DFT results

The initial uptake of HfCl4 after the inhibitor trichloro(propyl)silane (100 Pa; a layer with a one-molecule gap in each cell wherever it stays) on bare W(110) versus amorphous Si3N4 with surface densities of 4.3 nm⁻² NH2 and 4.3 nm⁻² NH (precursor partial pressure 10 Pa) was studied in transition-state theory on optB88-vdW//r2SCAN+rVV10 (no better than guessing on published processes) (remark: r2SCAN+rVV10 missed its lab check on sticking probabilities; first steps on ideal surfaces, not a film's selectivity; one patch of a glass that a learned potential made; the slab has a lower form; this approach missed its lab check on selectivity; uptake on W(110) is rough), where its log10(R_W(110)/R_Si3N4) for uptake at 150 °C equals 17.0 and its log10(R_W(110)/R_Si3N4) for uptake at 250 °C equals 14.8.